Calculated properties

Formula & System & Method & Remark & Atomic spin population (Voronoi partitioning) [electrons] \\
\hline
Si & interstitial Zr atom (Zr$_{\mathrm{i}}$), charge 0, spin 1, about C3v symmetry, nucleus: Si with 4 Si at 2.35 to 2.36 Å, 5.96 Å from the atom with the most spin, mean of 6 alike & PBEsol on HSE06 geometries & the ground state is unsure; not fully relaxed & 0.010 \\